DFT results

According to r²SCAN+rVV10, rhombohedral Y₈PtGe₃Te₄ (space group R-3m) has an imaginary part of the dielectric constant due to interband transitions at 0.5 eV of 21, an imaginary part of the dielectric constant due to interband transitions at 0.75 eV of 12, an imaginary part of the dielectric constant due to interband transitions at 1 eV of 9.5, an imaginary part of the dielectric constant due to interband transitions at 1.25 eV of 12, an imaginary part of the dielectric constant due to interband transitions at 1.5 eV of 11 and an imaginary part of the dielectric constant due to interband transitions at 2 eV of 10.

At the r2SCAN level, orthorhombic Ni₈AlSi₂ (space group Immm) shows a (ρλ)_max (worst transport axis) of 19.5 ×10⁻¹⁶ Ω m².

According to r2SCAN, orthorhombic Sr₅TaN₅ (space group Pbcm) has a compression modulus of 80 GPa.

According to r²SCAN+rVV10, triclinic C₇H₈BrCuNO (space group P-1) has a G-modulus of 6.2 GPa, a modulus of elasticity of 16.3 GPa, a Poisson's ratio ν of 0.31, a crystal density of 2.28 g cm⁻³, a bulk modulus −V(∂P/∂V) of 13.3 GPa and a universal anisotropy of 3.1.

At the r²SCAN+rVV10 level, tetragonal Tl₄SnTe₃ (space group I4/mcm) shows a Te 5s orbital occupancy per atom of 1.8, a centre of gravity of the occupied Te 5s states with respect to the top of the valence band of -10.88 eV, a Te 5p orbital occupancy per atom of 4.3 and a centre of gravity of the occupied Te 5p states with respect to the top of the valence band of -2.25 eV.

In experiments on Na3AlF6 (monoclinic, P21/c), the density is 2.9 g/cm³ (293 K). At the r2SCAN level, orthorhombic Na₃AlF₆ (space group Immm) shows an energy above the convex hull of 68 meV/atom, a crystal binding energy relative to isolated atoms of 4.54 eV/atom and a crystal density of 2.84 g cm⁻³.

At the r2SCAN level, monoclinic La₅Ir₂Ge₅ (space group C2/m) shows an imaginary part of the dielectric constant due to interband transitions at 0.5 eV of 59, an imaginary part of the dielectric constant due to interband transitions at 0.75 eV of 43, an imaginary part of the dielectric constant due to interband transitions at 1 eV of 40, an imaginary part of the dielectric constant due to interband transitions at 1.25 eV of 26, an imaginary part of the dielectric constant due to interband transitions at 1.5 eV of 17 and an imaginary part of the dielectric constant due to interband transitions at 2 eV of 14.

At the r2SCAN level, tetragonal Zr₂FePtSb₂ (space group I-42d) shows a G-modulus of 72.3 GPa, a modulus of elasticity of 186 GPa, a Poisson's ratio ν of 0.29, a crystal density of 9.28 g cm⁻³, a bulk modulus −V(∂P/∂V) of 146 GPa and a universal anisotropy of 0.03.

According to r2SCAN, iridium-193 Mössbauer spectra of hexagonal TaNiIr (space group P6₃/mmc) has a δIS (Ir, rel. to Ir metal) of 0.91 mm/s.

At the r²SCAN+U+rVV10 level, rhombohedral K₃Na₃CoBr₈ (space group R-3m) shows a ⟨q_Bader⟩(K) of 0.83 e, a ⟨q_Bader⟩(Na) of 0.88 e, a ⟨q_Bader⟩(Co) of 1.17 e and a ⟨q_Bader⟩(Br) of -0.79 e.

According to r²SCAN shifted to the HSE06 gap, tetragonal Li₂GdTmF₈ (space group I-4) (remark: 4f levels left out) has an absorption threshold for vertical transitions at α = 1 μm⁻¹ of 10.16 eV, a calculated onset energy in excess of the band gap Eg of 0.07 eV, an absorption threshold for vertical transitions at α = 10 μm⁻¹ of 11.70 eV, a direct absorption coefficient at 589 nm of 0.00 per μm and a limiting efficiency of a 0.5-micrometre-thick solar cell based on the direct absorption spectrum of 0.0 %.

According to r2SCAN, rhombohedral SrPt₃Al₉ (space group R32) has an unscreened plasma energy of the conduction electrons of 3.32 eV, a smallest principal Drude plasma energy ħω_p of 2.27 eV, a ħω of the lowest plasmon of 15.78 eV, a solar absorptivity of the opaque material of 51 %, a daylight transmittance of a 10 nm film of 28 % and a width of the hyperbolic frequency range of 0.00 eV.